Calculated properties

Within hybrid DFT (HSE06), KLiAl2S4 (space group P21) is found to have a calculated Eg^dir of 4.76 eV.